Calculated properties

non-crystalline In–Ga–Zn oxide with [In]:[Ga]:[Zn] = 10:1:1, O atom (bonded to 3 In and 1 Ga; 3.92 Å from the defect) at interstitial H (charge -1; as a hydroxyl; nearest metals Ga at 2.4 Å, In at 2.6 Å, In at 2.7 Å, In at 2.7 Å and In at 3.2 Å) by r²SCAN (remark: not checked against measurements; a learned potential made the glass; metals trap two of the electrons, and in HSE06 such forms are almost never as stable as charge +1; includes a lasting rearrangement of the glass; without the cell's charged background, about 0.2 eV higher per unit of positive charge; with the core hole its sign may differ) → initial-state O 1s binding-energy shift (relative to its element's mean in the defect-free film) 0.30 eV, initial-state O 1s binding-energy shift (relative to the same atom without the defect) 0.01 eV
amorphous GaZnO_x (Ga/Zn = 1/1), O atom (bonded to 2 Ga and 1 Zn; 3.91 Å from the defect) at an O vacancy holding two H (charge +2; as one H on metal and a hydroxyl; the missing O was bonded to 1 Ga and 2 Zn; nearest metals Ga at 1.7 Å, Zn at 2.1 Å, Zn at 2.1 Å, Zn at 2.9 Å and Zn at 3.8 Å) by r²SCAN (remark: such values missed their lab check; a learned potential made the glass) → quadrupole coupling C_Q of ¹⁷O 5.34 MHz, field-gradient asymmetry η 0.12
amorphous InGaO_x (In/Ga = 1/5), O atom (bonded to 3 Ga; 3.23 Å from the defect) at an O vacancy with two H 4.0 and 5.8 Å away (charge +2; as one H on metal and a hydroxyl; the missing O was bonded to 3 Ga; the metals nearest to the vacant site are Ga at 2.1 Å, Ga at 2.2 Å, Ga at 2.6 Å, Ga at 2.8 Å and Ga at 3.0 Å) by HSE06 on r²SCAN geometries (remark: such values missed their lab check; a learned potential made the glass; includes a lasting rearrangement of the glass) → quadrupole coupling C_Q of ¹⁷O 5.05 MHz
HfO$_{2}$/SiO$_{2}$ on Si$_{0.5}$Ge$_{0.5}$(001) pseudomorphically strained to Si, Hf atom (bonded to 8 O at 2.08 to 2.46 Å; 2.1 Å into the amorphous HfO2 from the SiO2/HfO2 interface nearest the channel's upper face) in a stack by HSE06 ΔSCF (remark: atoms' shifts narrowly missed their lab check; one small model of the interface; the alloy is an ordered stand-in; a final state kept from drawing electrons into an empty level; the frozen core made Hf's shifts 21% too large in test molecules) → core-level Hf 4f binding-energy shift (relative to the mean line inside the amorphous HfO2) 0.35 eV
amorphous SiO$_{2}$ with a surface OH density of 4.1 nm⁻², band of the O-H stretch of weakly hydrogen-bonded OH bonded to Si (one mode per cell) at the reacting site after the step O-H* + O-Si(nPr)Cl2* → (O)2Si(nPr)Cl* + HCl (earlier: Si(nPr)Cl3 binds at O-H and loses Cl as HCl), cell covering 1.5 square nanometres by GGA-PBEsol (remark: not checked against measurements; one small patch, and a learned potential made the glass; the product may have lower forms) → infrared intensity (per cell, field normal to the surface) 90 km/mol
non-crystalline Nb$_{2}$O$_{5}$, reaction Nb-O + HF → Nb-F + H-O of one molecule with one Nb-O bond, site-averaged over 3 representative bonds by rev-vdW-DF2 on r²SCAN+rVV10 geometries (remark: the same calculation in r2SCAN+rVV10 missed its lab check on reaction energies; a learned potential made the glass; the search is unsure in glasses with a metal; many such bonds gave no path; at some sites the attacked bond doesn't fully break) → reaction energy (from the free gas and the empty glass, negative if favourable) -0.32 eV
Sc-substituted InGaZnO$_{4}$ (R3m, 11.1% of the Ga sublattice, 1.4×10²¹ cm⁻³), Ga and Zn ordered into separate layers, periodic impurities in the neutral charge state, lattice vectors from r2SCAN before doping, SOC off by TASK on r²SCAN geometries (remark: not checked against measurements) → mean energy of the Sc d level in the conduction band (above the valence band edge) 6.00 eV, bottom of the Sc d level in the conduction band (above the valence band edge) 5.76 eV, top of the Sc d level in the conduction band (above the valence band edge) 6.28 eV, filling of the Sc d level in the conduction band 0.0 %, share on Sc of the Sc d level in the conduction band 67 %
non-crystalline In–Ga–Zn oxide with [In]:[Ga]:[Zn] = 1:1:2, Ga atom (with a share of the trapped electrons; neighbours O at 1.82, 1.87 and 1.91 Å; nearest metal Ga at 2.54 Å; 1.75 Å from the defect) at an O vacancy (charge 0; the missing O was bonded to 2 Ga and 1 Zn; nearest metals Ga at 1.5 Å, Ga at 1.7 Å, Zn at 2.0 Å, Zn at 3.5 Å and Ga at 3.6 Å) by LAK ΔSCF on r²SCAN geometries (remark: not checked against measurements; a learned potential made the glass) → core-level Ga 2p binding-energy shift (relative to its element's mean in the defect-free film) -0.44 eV
aqueous [Au(NO3)(OH)(H2O)2]⁺, square planar, singlet, ligand bound by 1 O; ligand, in any protonation state: nitrate by B3LYP-D4/C-PCM with no outer waters → O-H bond length of the most positive H 0.979 Å, zero-point energy 212.8 kJ/mol, coordination number of Au 4
saddle point for the gas-phase Ta(CH$_{3}$O)(CH$_{3}$)$_{3}$Cl + CH$_{3}$OH → Ta(CH$_{3}$O)$_{2}$(CH$_{3}$)$_{3}$ + HCl protonolysis reaction, on the S = 0 spin surface by ωB97X-D3(BJ) → magnitude of the imaginary frequency 538 cm-1, total Hirshfeld charge on the first reactant's atoms -0.07 e
monoclinic HfO$_{2}$ (P2$_{1}$/c, no. 14), $\mathrm{O_{i}}$-$\mathrm{H_{i}}$ associate, total magnetic moment 1 μB for q = 0 and 0 μB for q = -1 by DD-r²SCAN (remark: one charge is never the lowest (negative U); the host also self-traps holes; from an extrapolated curve; such barriers missed their lab check, and real ones can be far lower) → classical capture barrier from the configuration-coordinate curves (hole capture at charge -1) 0.07 eV
α-quartz GeO$_{2}$ (P3$_{1}$21, no. 152), $\mathrm{F_{O}}$-$\mathrm{F_{O}}$ associate, charge -1, spin 1/2, about C1 symmetry, nucleus: Ge with 2 O at 1.82 Å, 1 F at 1.83 Å and 1 Ge at 2.67 Å, with the most spin by DD-PBE0 on HSE06 geometries (remark: this charge is never the stable one; the isotropic part lacks core polarization) → isotropic ⁷³Ge hyperfine coupling a -698 MHz, axial ⁷³Ge hyperfine coupling b (A∥ = a + 2b) -10.2 MHz
clean Si(001)-(2×1) surface, band of the symmetric Sn-H stretch of SnH2 bonded to Ge (one mode per cell) at the reacting site after the step SnH4(g) → SnH3* + H* (at neighbouring atoms of two dimers in one row (bare Si and bare Ge)), cell covering 2.4 square nanometres by GGA-PBEsol (remark: not checked against measurements; the product may have lower forms) → infrared intensity (per cell, field normal to the surface) 62 km/mol
beta-Ga$_{2}$O$_{3}$, $\mathrm{Si_{Ga}}$-$\mathrm{Li_{Ga}}$ associate, charge -1, on the Ga site with 4 O at 1.84 to 1.87 Å and the Ga site with 6 O at 1.94 to 2.07 Å, atom: O with 1 Si at 1.68 Å and 2 Ga at 2.05 to 2.22 Å, 1.7 Å from the defect by PBEsol ΔSCF on r²SCAN geometries (remark: such values missed their lab check) → core-level O 1s binding-energy shift (relative to the same site in the perfect crystal) 0.09 eV, core-level O 1s binding-energy shift (relative to the mean over O's sites in the perfect crystal) 0.20 eV
MgO (Fm$\bar{3}$m, no. 225), $\mathrm{Cr_{Mg}}$, charge +2, spin 1, about C2h symmetry, nucleus: Cr with 6 O at 1.92 to 1.99 Å, part of the defect and with the most spin by HSE (remark: transition-metal guests' couplings missed their lab check; the orbital term is left out, and may be large) → principal ⁵³Cr hyperfine value (smallest in size) 1.60 MHz, principal ⁵³Cr hyperfine value (middle in size) 42.1 MHz, principal ⁵³Cr hyperfine value (largest in size) 42.4 MHz, core-polarization part of the isotropic ⁵³Cr hyperfine coupling 57.0 MHz
cubic BN (F-43m) with C on 3.12% of the N sites (2.7×10²¹ cm⁻³), periodic array of neutral dopants, at the undoped r2SCAN lattice, site symmetry -43m, no spin-orbit coupling by TASK on r²SCAN geometries (remark: not checked against measurements; another form is close in energy, and other methods may prefer it) → shift on doping of the lowest level into which the conduction band edge splits 0.080 eV, spectral weight of the lowest level into which the conduction band edge splits 67 %, shift on doping of the second-lowest level into which the conduction band edge splits 0.191 eV, spectral weight of the second-lowest level into which the conduction band edge splits 33 %
complex of one oxygen vacancy and 2 hydrogen atoms near the interface of Al$_{2}$O$_{3}$ on In$_{0.5}$Ga$_{0.5}$As(110), 0.3 Å inside the amorphous Al$_{2}$O$_{3}$ layer, measured from interface 1 with the upper (110) face of In$_{0.5}$Ga$_{0.5}$As by HSE (remark: one site in one model; includes a wider rearrangement of the stack; not checked against measurements) → passivation reaction energy (negative if exothermic) exchanging atoms with H2 molecules (Fermi level at mid-gap of In0.5Ga0.5As) 0.10 eV
OH/NH-terminated β-Si$_{3}$N$_{4}$(0001) (6.0 OH/nm², 6.0 NH/nm²), etch step (*N)2(*NH)Si(OH) + HF(g) + NH3(g) → (*N)(*NH)SiF(OH) + *NH + NH3(g) (HF breaking the Si-N back bond (to *N), with NH3 as the proton's relay), computational cell spanning 1.50 nm² in the surface plane by HSE06-D3(BJ)//r²SCAN+rVV10 with a ωB97M-V cluster correction (remark: r2SCAN+rVV10 missed its lab check on barriers; a higher saddle may lie on the way; the saddle covers only a later part of the step; the surface is metastable, as it has a lower form) → transition-state energy (relative to the separated reactants) 0.16 eV
regular Si–O bond near the interface between amorphous SiO$_{2}$ and amorphous Al$_{2}$O$_{3}$ on top of it, 0.4 Å into the amorphous Al2O3 from interface 1, total charge 0, reaction: Si-O + H2O → Si-OH + H-O by r²SCAN (remark: one path at one site in one model; not checked against measurements) → energy of the initial state relative to the neutral site alone and H2O in the gas -0.82 eV, energy of the transition state relative to the neutral site alone and H2O in the gas 1.82 eV, energy of the final state relative to the neutral site alone and H2O in the gas -0.08 eV
gaseous Bi(SH)2, name: bis(sulfanyl)bismuth by binary-encounter-Bethe (BEB) theory on Hartree-Fock orbitals with an ωB97M-V threshold (remark: this method missed its lab check) → peak total electron-impact ionization cross section 13.1 Å²
O/Ru(0001) at θ = 1/4 ML, hcp hollow sites, (2×2), band of the antisymmetric deformation of CH3 bonded to three Ru (the lower in wavenumber of 2 such; one mode per cell) at the reacting site after the step AlMe3 → AlMe2* + Me*, cell covering 1.0 square nanometres by GGA-PBEsol (remark: such values missed their lab check in r2SCAN+rVV10; the product may have lower forms) → harmonic wavenumber 1168 cm-1
P21/c HfO$_{2}$ with 6.25% Y on the cation sublattice, 1.56% compensating vacancies on the O sublattice and sequential dopant filling of adjacent (010) cation planes (indexed in the polar cell), no external stress, supercell composition Hf$_{30}$Y$_{2}$O$_{63}$ by r²SCAN+rVV10 → density 9.805 g/cm³, effective polar phonon frequency 342 cm-1
amorphous InZnO_x (In/Zn = 5/1), O atom (bonded to 3 In and 1 Zn; 3.10 Å from the defect) at interstitial H (charge -1; as a hydroxyl; nearest metals Zn at 2.6 Å, In at 2.6 Å, In at 2.7 Å, In at 2.8 Å and In at 2.8 Å) by r²SCAN (remark: not checked against measurements; a learned potential made the glass; it may ionize in a larger cell; metals trap two of the electrons, and in HSE06 such forms are almost never as stable as charge +1; includes a lasting rearrangement of the glass; without the cell's charged background, about 0.2 eV higher per unit of positive charge; with the core hole its sign may differ) → initial-state O 1s binding-energy shift (relative to its element's mean in the defect-free film) 0.30 eV, initial-state O 1s binding-energy shift (relative to the same atom without the defect) -0.04 eV
W(NtBu)2(NMe2)2 adsorbed on bare Al(111), non-dissociative adsorption, θ = 0.69 nm⁻² by vdW-DF2 (remark: the same calculation in r2SCAN+rVV10 missed its lab check) → adsorption energy (negative if bound) -0.75 eV
amorphous InGaO_x (In/Ga = 2/1), In atom (bonded to 5 O; 2.52 Å from the defect) at interstitial H (charge -1; as a hydroxyl; nearest metals Ga at 2.4 Å, In at 2.5 Å, In at 2.6 Å, In at 2.6 Å and In at 2.9 Å) by r²SCAN (remark: such values missed their lab check, which had only other elements; a learned potential made the glass; it may ionize in a larger cell; metals trap two of the electrons, and in HSE06 such forms are almost never as stable as charge +1) → quadrupole coupling C_Q of ¹¹⁵In 190 MHz, field-gradient asymmetry η 0.39
TS for the abstraction Sn(CH$_{3}$)$_{4}$ + OH → Sn(CH$_{2}$)(CH$_{3}$)$_{3}$ + H$_{2}$O in the gas phase, on the doublet potential energy surface by ωB97X-D3(BJ) → magnitude of the imaginary frequency 519 cm-1, total Hirshfeld charge on the first reactant's atoms 0.09 e, net spin population on the first reactant's atoms 0.35
hydrogen–oxygen-vacancy complex in the vicinity of the Si(001)–HfO$_{2}$ interface, 1.1 Å from the upper (001) face of Si, interface 1, into amorphous HfO$_{2}$ by HISS (remark: one site in one model; includes a wider rearrangement of the stack; its depth differs with its charge; not checked against measurements) → binding energy (positive if bound) relative to a free H atom (Fermi level at the CBM of Si) 2.07 eV
H_i near the interface between amorphous SiO$_{2}$ and β-Ga$_{2}$O$_{3}$(010), within amorphous SiO$_{2}$, 0.6 Å off interface 2, attached to 1 O in charge state q = +1, to 1 Ga in charge state q = -1 by HSE (remark: one site in one model; this method missed its lab check; includes rebonding) → mass-weighted displacement ΔQ between the charge states (+1/-1) 7.3 amu^½ Å
Mo (Im-3m), B-C pair (interstitial B and interstitial C), 108-site supercell by PBEsol on rescaled r²SCAN geometries (remark: not checked against measurements; the interaction reaches far, so further shells and periodic images may matter) → binding energy (of the most stable configuration found, positive if they attract) 0.417 eV
amorphous In$_{2}$O$_{3}$ (a-In$_{2}$O$_{3}$), O atom (bonded to 3 In; 3.81 Å from the defect) at interstitial H (charge +1; as a hydroxyl; nearest metals In at 2.5 Å, In at 2.6 Å, In at 2.7 Å, In at 2.8 Å and In at 2.9 Å) by r²SCAN (remark: not checked against measurements; a learned potential made the glass; without the cell's charged background, about 0.2 eV higher per unit of positive charge; with the core hole its sign may differ) → initial-state O 1s binding-energy shift (relative to its element's mean in the defect-free film) 0.04 eV, initial-state O 1s binding-energy shift (relative to the same atom without the defect) 0.24 eV
non-crystalline In–Ga–Zn oxide with [In]:[Ga]:[Zn] = 1:3:2, O atom (bonded to 1 In and 2 Ga at 1.84 to 2.15 Å), pristine, quenched model 6 by r²SCAN (remark: such values missed their lab check; a learned potential made the glass) → quadrupole coupling C_Q of ¹⁷O 5.44 MHz, field-gradient asymmetry η 0.25
one Ga atom on free-standing monolayer 1H-WS2 with two neighbouring S vacancies in the upper face, where it lands from below by r²SCAN+rVV10 (remark: this method missed its lab check) → height above the sheet's mid-plane -3.47 Å